Computed values

ω-Zr, (0001) surface, 11.4 Å thick film; rVV10; electronic density of states near the Fermi level (within about 0.2 eV): 1.310 states/eV per atom
C40 NbSi2 (P6222), (0001) surface, 8.8 Å film; r²SCAN; electronic density of states near the Fermi level (within about 0.2 eV): 0.732 states/eV per atom